{"formula": "BiMoN₃", "sg": "Cmcm", "case": "(001) biaxial strain, ε = -3%", "xc": "r²SCAN", "elastic strain energy [meV per atom]": 20.69, "half-trace of the in-plane stress tensor (compression negative) [GPa]": -8.370}
{"formula": "HfNbN₂", "sg": "Pmmn", "xc": "HSE", "near-Fermi-level density of states (DOS, window half-width ≈ 0.2 eV) [states/eV per atom]": 0.247}
{"formula": "chalcopyrite copper gallium ditelluride", "case": "+1.5% strain applied along the [110] axis", "xc": "MACE-MPA-0+D3(BJ) (machine-learned potential)", "minimum optical phonon frequency ω_min at the Γ point (imaginary modes negative) [cm⁻¹]": 57.11}
{"formula": "ZrGeO4", "sg": "Cmmm", "xc": "GAM", "calculated band-gap energy [eV]": 1.40}
{"formula": "In₂GaAlO₆", "sg": "P6̄m2", "xc": "GGA-PBEsol", "formation enthalpy [eV/atom]": -2.10}
{"formula": "InAl₃P₂As₂", "sg": "R3m", "case": "at 2 GPa", "xc": "HSE", "average volume per atom [Å³/atom]": 22.3}
{"formula": "Cu5InAl4", "sg": "P4/mmm", "xc": "r²SCAN", "average volume per atom [Å³/atom]": 13.8}
{"formula": "K2LaBiS4", "sg": "P2/m", "xc": "SevenNet-l3i5 (machine-learned potential)", "remark": "without LO-TO splitting", "highest optical phonon frequency at Γ [cm⁻¹]": 245}
{"formula": "NbNi₂", "sg": "Immm", "case": "(001) biaxial strain, ε = +2.4%", "xc": "MS1", "average volume per atom [Å³/atom]": 13.1}
{"formula": "Ga₃NP₂", "sg": "I4̄m2", "case": "-1% strain applied along the [001] axis", "xc": "r²SCAN", "calculated Eg^dir [eV]": 0.684}
{"formula": "CuCdScS₃", "sg": "Cm", "xc": "HISS", "conduction-band effective mass [m0]": 0.36}
{"formula": "ZrRuAuZn", "sg": "Pmmm", "xc": "GGA-PBEsol", "νH": 0.362, "polycrystalline longitudinal sound velocity [km s⁻¹]": 4.591, "S-wave velocity of the polycrystalline material [km s⁻¹]": 2.137, "Debye temperature derived from elastic moduli [K]": 284.6}